r²SCAN+rVV10 predicts that HgNp₂Cl₆ (C2/m) has a m*_DOS (electrons) of 22 m_0, a CB effective density of states at 300 K of 2.6e+21 cm^-3, a CB1–CB2 separation within the CBM spin channel of 0.07 eV, a valence band DOS mass of 28 m_0, an effective valence band density of states (300 K) of 3.7e+21 cm^-3 and an energy separation to the next valence band of the same spin of 0.00 eV.